Computed values

DFT-r2SCAN predicts that MgHg4S5 (P3m1) (-3% uniaxial strain along [1-100]) has a mean transverse normal strain of 1.101 %.
DFT-r2SCAN gives hexagonal Hf6SnBi2 (No. 189) (+1.5% uniaxial strain along [0001]) a mean transverse normal strain of -0.420 %.